formula & case & method & remark & Burstein–Moss shift of the undoped host at the same hole concentration in the rigid-band approximation [eV] & m_opt (pristine host, rigid-band model, equal hole density) [m_0] & unscreened plasma frequency ħω_p (rigid-band model of the undoped host, same hole density) [eV] \\
\hline
F-43m InAs host with cadmium incorporated at 3.12% of the indium lattice positions (5.6×10²⁰ cm⁻³) & ordered doping with neutral centers, lattice parameters constrained to undoped r2SCAN+rVV10 values, excluding spin-orbit coupling & r²SCAN & the same calculation in HSE06 missed its lab check & 0.396 & 0.473 & 1.27 \\